Calculated properties

## SnHfLaNaO6 (I-4), +0.8% [110] uniaxial strain
r2SCAN results
remark: doubtful
hole mass (harmonic mean over directions): 1.863 m_e

## BeFe2V (Fm-3m), lattice parameters set to VFe2Al values
PBE results
magnetic moment: 0.23 μB per atom